First-principles data

monoclinic hafnium oxide (P21/c), In incorporated on the Hf sublattice, charge 0, spin 1/2, about C1 symmetry, nucleus: O with 2 Hf at 2.03 to 2.08 Å and 1 In at 2.09 Å, 2.72 Å from the atom with the most spin | HSE06 (remark: a lower, rearranged state exists) | ¹⁷O A-tensor eigenvalue of smallest magnitude -1.04 MHz | ¹⁷O principal hyperfine coupling constant (middle by magnitude) -1.06 MHz | largest-magnitude principal value of the ¹⁷O hyperfine tensor -16.9 MHz | A_iso^core(¹⁷O) 4.30 MHz
alpha-quartz SiO2 (P3221), interstitial Ag, charge 0, spin 1/2, about C2 symmetry, nucleus: O with 2 Si at 1.61 to 1.71 Å, 2.58 Å from the atom with the most spin, mean of 2 alike | HSE06 (remark: this charge is never the stable one) | ¹⁷O A-tensor eigenvalue of smallest magnitude -96.4 MHz | ¹⁷O principal hyperfine coupling constant (middle by magnitude) -97.3 MHz | largest-magnitude principal value of the ¹⁷O hyperfine tensor -164 MHz | A_iso^core(¹⁷O) 16.8 MHz